Simulation summary

Ag1 Pb2 Rh1 Th2 [#186] by DFT-r2SCAN → net magnetic moment 0.00 μB per atom